Simulation summary

PBEsol on HSE06 geometries predicts that an Ir-on-Si substitution in 4H-SiC (P63mc) (4H polytype, charge 0, spin 1/2, on the hexagonal site of Si, about Cs symmetry, nucleus: Si with 4 C at 1.88 to 1.89 Å, 3.11 Å from the atom with the most spin) has a net spin on the atom (in its Voronoi cell) of 0.023 electrons.

PBEsol ΔSCF on r2SCAN geometries gives an O atom (bonded to 1 Si at 1.61 Å and 1 Ru at 2.04 Å with an angle of 146°; 2.1 Å from the defect's centre; 2.0 Å into the amorphous SiO2 from the electrode's outer plane) at an O vacancy (3.8 Å into the amorphous SiO2 from the electrode's outer plane) in a stack of amorphous SiO2 between Ru(0001) electrodes with 1.1 more O per nm² (remark: atoms' shifts narrowly missed their lab check; one small model of the interface) a core-level O 1s binding-energy shift (relative to the same atom without the defect) of -0.71 eV, an initial-state part of the O 1s shift (relative to the same atom without the defect) of -0.65 eV and a final-state (screening) part of the O 1s shift (relative to the same atom without the defect) of -0.06 eV.

r2SCAN ΔSCF on r2SCAN+rVV10 geometries predicts that a C atom (in C6H17HfN2O; bonded to 3 H and N; one of 2 alike) of the adsorbed product of the step O-Hf(NEtMe)3* + H2O → O-Hf(NEtMe)2(OH)* + HNEtMe (earlier: Hf(NEtMe)4 binds at O-H and loses NEtMe as HNEtMe) on hydroxylated monoclinic ZrO2(-111), with 4.5 bridging OH per nm² (coverage 0.75 per nm²) (remark: its lab check passed, but had no case like this; the product may have lower forms) has a core-level C 1s binding energy (from the vacuum level of the adsorbate-free surface, calibrated to one measured line) of 290.40 eV.

DFT (PBEsol) predicts that a (001)-oriented SrTiO3/SrZrO3 perovskite superlattice ((1,3) stacking, σ = 0, Pc, pseudocubic setting, a ≤ b, single domain, 0 K, clamped (fixed-strain) response) (remark: not checked against measurements; the cell is polar, so this may be a frozen ferroelectric's response; omits the quantum motion that keeps real SrTiO3 non-polar) has a permittivity between fields of ±1 MV/cm (normal to the layers) of 50.7, a polarization induced by 1 MV/cm (normal to the layers, in the stiffer sense) of 4.38 μC/cm² and an energy density stored at 1 MV/cm (normal to the layers, in the stiffer sense) of 2.17 J/cm³.

B2GP-PLYP-D3(BJ)//ωB97X-D3(BJ) gives the gas-phase dissociative electron attachment e⁻ + Te(NHMe)(NEtMe) → Te(NEtMe) + NHMe⁻ (remark: not checked against measurements) a thermochemical threshold energy at 0 K of 1.59 eV.

PBEsol on r2SCAN geometries gives an Hf atom inserted into amorphous Cu50Zr50 (geometry-optimized from the largest cavities, site average) (remark: not checked against measurements; a learned potential made the glass) a solution energy (against bulk Hf) of 0.77 eV.

DFT (PBEsol) predicts that polar orthorhombic (Pca21) ZrO2 with Nd on 6.25% of the cation sites and compensating vacancies on 1.56% of the O sites ((001) film at +2% biaxial strain, one quasi-random Zr30Nd2O63 cell, uniform polarization reversal with oxygen crossing the cation planes, through Pbcm) (remark: not checked against measurements) has a switching barrier of 136.8 meV per formula unit, an energy of the reversed state relative to the start, with the dopants left in place of 4.6 meV per formula unit and a spontaneous polarization (half the charge switched along c) of 68.9 μC/cm².

DD-PBE0 on HSE06 geometries gives B on Ga's site next to Mn on Ga's site in wurtzite GaN (P63mc) (charge 0, spin 2, about C1 symmetry, nucleus: Mn with 4 N at 1.98 to 2.00 Å, part of the defect and with the most spin) (remark: not checked against measurements) a quadrupole coupling eQVzz/h of ⁵⁵Mn of -21.2 MHz.